Computed values

CuGaPd2 (No. 123), +1.6% (001) biaxial strain, out-of-plane dimension fixed by PET-OMat-S (machine-learned potential) -> lowest optical phonon frequency at Γ (imaginary shown as negative) 96.40 cm-1
Mg4MnSe4Te (I-4) by PBEsol -> lowest optical phonon frequency at Γ (imaginary shown as negative) 68.08 cm-1
Cr8N (No. 136) by r2SCAN -> lowest optical phonon frequency at Γ (imaginary shown as negative) 133.3 cm-1
Fe2GaGeMn4 (No. 47) by PET-OMat-S (machine-learned potential) (remark: doubtful: it relaxed to a cell whose proportions differ from the given one's by over 8%) -> lowest optical phonon frequency at Γ (imaginary shown as negative) 132.5 cm-1